With DFT (r2SCAN), we obtain for Co3PtSi4 (space group R3) a density of states within about 0.2 eV of the Fermi energy of 0.406 states/eV per atom.
Calculations on Cu3Mn (space group Pmmm) (on the lattice of Cu3Zn) with DFT (PBE) yield a density of states within about 0.2 eV of the Fermi energy of 0.539 states/eV per atom, a mean Fermi speed of 4.787 10⁵ m/s, a spin polarisation near the Fermi level of -48.56 % and a largest single-site spin moment (m$_{max}$) of 3.416 Bohr magnetons.